Computed values

At the PBEsol + Boltzmann transport with a constant mean free path level, SrHg2In2 intermetallic in I4/mmm, No. 139 (after r2SCAN structural relaxation) (remark: the same calculation in r2SCAN missed its lab check; a component's sign depends on the scattering that is assumed) shows an initial slope dρ_H/dB of the ordinary Hall resistivity for B ∥ a at 295 K (negative if electron-like) of 2.22 ×10⁻¹⁰ m³/C, a low-field ordinary Hall coeff. (295 K, B ∥ c, n-type negative) of 0.926 ×10⁻¹⁰ m³/C and an ordinary RH at 295 K (low-field limit, directional average, negative if electron-like) of 1.79 ×10⁻¹⁰ m³/C.
According to optB88-vdW//r2SCAN+rVV10, Mo(CO)6 adsorbed on a full inhibitor layer of methanesulfonic acid (bound by MeSO3H → CH3SO3* + ½ H2; 5.9 per nm²) on bare Mo(110) (1.54 nm² cell) (remark: not checked against measurements) has a molecular adsorption energy (negative if bound) of -0.58 eV.
According to r2SCAN, interstitial O near the interface of SiO2 on Si(001) under 1.5% biaxial compression (6.0 Å into the amorphous SiO2 from interface 1, bonded to 2 Si at charge 0, bonded to 2 Si at charge -2, Fermi level at the VBM of Si, against O2 molecules) (remark: one site in one model; probably a metastable form; not checked against measurements) has a ΔHf (q = -1) of 1.34 eV.
At the rev-vdW-DF2 level, the reaction Al(CH3CH(CH2)CH3)2* → Al(CH3CH(CH2)CH3)* + CH3CH(CH2)CH3* on Al-terminated Al3Ti(110) (remark: this method puts whole depositions too far uphill) shows a reaction energy at infinite separation of the adsorbed species of -0.01 eV.
According to PBEsol ΔSCF on HSE06 geometries, an Al atom (bonded to 5 O at 1.80 to 1.96 Å; 3.9 Å into the amorphous Al2O3 from the interface) in a stack of Al2O3 on Si(001) (remark: atoms' shifts narrowly missed their lab check; one small model of the interface; the frozen core made Al's shifts 12% off in test molecules) has an EB − ⟨EB⟩ for Al 2p (average taken inside the amorphous Al2O3) of -0.20 eV, an Al 2p XPS shift (initial-state part, referenced to the average peak position inside the amorphous Al2O3 film) of -0.13 eV and a final-state (relaxation) component of the Al 2p chemical shift referenced to the mean peak position inside the amorphous Al2O3 of -0.07 eV.
According to scalar-relativistic Hartree-Fock, the isolated neutral F–Sc diatomic system (lowest state found, E(AB) − E(A) − E(B)) (remark: not checked against measurements) has an interatomic potential energy U(r) at r = 1.5 Å of -1.934 eV.
According to r2SCAN+rVV10, the etch step (*Si)GeH2F → *SiF + GeH2(g) (GeH2 leaving) on Si(111), with one H on each top Si atom (1.15 nm² cell) has a Δμ⊥ per cell (outward positive, post-step minus pre-step surface, any gas product gone) of -0.01 e Å.
At the B3LYP-D4/C-PCM with no outer waters level, aqueous [Al(C3H6NO3)(H2O)4]²⁺ (octahedral, singlet, ligand bound by 1 amine N and 1 carboxyl O, protonated at alcohol O; ligand, in any protonation state: L-serinate) shows a bond distance d(O–H) for the H with the most positive atomic charge of 0.973 angstrom, a zero-point energy of 545.9 kJ mol⁻¹ and a number of atoms coordinated to Al of 6.
According to RPBE//r2SCAN+rVV10, the reaction O-SiH2(NEt2)* + NH2 → O-SiH2(NEtCHMe)* + NH3 (hydrogen abstraction by a radical; following O-H* + SiH2(NEt2)2 → O-SiH2(NEt2)* + HNEt2; the grafted Si is bonded to one O of the surface) on α-cristobalite SiO2(101) with 4.9 single silanols per nm² (1.63 nm² cell) (remark: not checked against measurements; no other adsorption site was searched) has a reactant adsorption energy (negative if bound) of 0.00 eV.
At the RPBE on r2SCAN+rVV10 geometries level, one Mo atom on free-standing pristine monolayer 1H-WS2 (remark: not checked against measurements; assumes that the spin changes freely) shows a barrier to cross the sheet from its landing position of 3.23 eV.
According to HSE06 on r2SCAN geometries, an O atom (neighbours Zn at 1.98 Å (which has 4 O), In at 2.11 Å (6 O), In at 2.14 Å (3 O), Zn at 2.22 Å (4 O); 3.5 Å from the defect) at an O vacancy holding one H (charge 0; as H on metal; the missing O was bonded to 1 In and 3 Zn; nearest metals In at 1.6 Å, Zn at 2.2 Å, Zn at 2.3 Å, Zn at 3.0 Å and In at 3.2 Å) in amorphous form of InGaZnO4 (remark: a learned potential made the glass; it may ionize in a larger cell; this form is never the stable one in HSE06) has a l = 0 component of the spin population in the atom's PAW augmentation sphere of 0.008 electrons and an atomic p spin population (PAW sphere) of 0.038 electrons.
At the r2SCAN level, a regular Al-O bond near the interface of Al2O3 on As-terminated In0.5Ga0.5As(001) (1.0 Å into the amorphous Al2O3 from interface 1, the upper As-terminated (001) face of In0.5Ga0.5As against Al2O3, total charge 0, reaction: Al-O + H2O → Al-OH + H-O) (remark: one path at one site in one model; the bonds that change differ from those named; the reactants have a lower arrangement; only H's modes are counted; not checked against measurements) shows a zero-point energy correction to the forward activation energy, with hydrogen of -0.122 eV, a ZPE correction to the forward barrier (D) of -0.087 eV, a ΔZPE of the reverse barrier with hydrogen of -0.120 eV, a ZPVE correction to the reverse reaction barrier with D of -0.085 eV, a reaction-energy shift from zero-point motion for ¹H of -0.003 eV and a difference in zero-point energy between products and reactants, with deuterium of -0.002 eV.
According to r2SCAN, monoclinic (P21/c) Hf0.5Zr0.5O2 (clamped to the polar phase's (001) plane at +2% biaxial strain, in its own lowest orientation, one quasi-random Hf16Zr16O64 cell) (remark: not checked against measurements) has a mean static dielectric constant at fixed strain of 18.8, a static relative permittivity perpendicular to the film, strain fixed, long and twofold axes in-plane of 21.4, a mean high-frequency relative permittivity of 4.69, an ε_min^S (static, smallest principal value) of 15.8, an intermediate principal component of the static permittivity tensor (clamped) of 19.1 and a largest eigenvalue of the static dielectric tensor at fixed strain of 21.4.
At the ωB97M-V/SMD//B3LYP-D4 with no outer waters level, C4H4O4 in an aqueous medium (singlet, protonated at carboxyl O ×2; ligand, in any protonation state: maleate) shows a net atomic charge of the most negative donor atom from IAO population analysis of -0.59 e and a highest IAO charge on any H atom of 0.434 e.
At the r2SCAN level, an In atom (bonded to 5 O at 2.00 to 2.25 Å) in indium gallium oxide (amorphous, 3 In per 1 Ga) (no defects, quench #2) (remark: such values missed their lab check, which had only other elements; a learned potential made the glass) shows a ¹¹⁵In NMR quadrupolar coupling parameter C_Q of -123 MHz and an asymmetry ηQ of the quadrupole coupling tensor of 0.81.
At the ωB97X-D3(BJ) level, gaseous ZnCl(OSiH3)⁺ (doublet, cation of: chloro(siloxo)zinc) shows a Hirshfeld partial charge on zinc of 0.75 e, a Hirshfeld partial charge on chlorine of -0.17 e, a Hirshfeld charge on the siloxo ligand of 0.43 e, a Hirshfeld spin population on the Zn atom of 0.02, a Hirshfeld spin population on the Cl atom of 0.00 and a Hirshfeld spin population on the siloxo ligand of 0.98.